Simulation summary

A surface Ru atom (bonded to 6 Al and 4 Ru, and to C and Ga of the adsorbate; 0.2 Å above the adsorbate-free surface's top heavy atom) beside reacted GaMe3 (split into CH3Ga (on Ru), CH3 (on Ru) and CH3 (on Al and Ru)) on bare RuAl(110) (coverage 1.00 per nm²) was studied in PBEsol ΔSCF on r²SCAN+rVV10 geometries (remark: its lab check passed, but had no case like this; other products may be lower), where its Ru 3d5/2 binding energy shift relative to the substrate peak equals 0.30 eV.